DFT results

compound  system  theory  remark  ΔE relative to AbA Ba stacking [meV per unit cell]
a bilayer of boron phosphide on WSSe (S-W-Se from the bottom) midway between AbA Ba and AbA Cb stacking  sites lettered from the bottom, anions in capitals, strained to a common lattice  rev-vdW-DF2 in Quantum ESPRESSO on VASP's geometries  not checked against measurements; sensitive to the choice of valence shells  -3.60